First-principles data

Formula & System & Method & ⟨r(Cr–N_ring)⟩ [Å] & Cr–water bond distance (avg.) [Å] & H-bond count with outer waters (solute as donor) & Number of hydrogen bonds donated to the solute by outer-shell water molecules \\
\hline
[Cr(C3H4N2)2(H2O)4]³⁺ complex in water & octahedral, quartet, ligand bound by 2 ring N, protonated at ring N ×2; ligand, in any protonation state: imidazole & B3LYP-D4/C-PCM with 12 explicit outer waters & 2.037 & 2.004 & 9 & 1 \\